DFT results

At the PBE level, C-type lutetium pyrosilicate shows a heat of formation of -3.2 eV/atom.
According to r2SCAN+U+rVV10, Fe(OH)3·H2O (space group P1, triclinic) has a heat of formation of -1.2 eV/atom.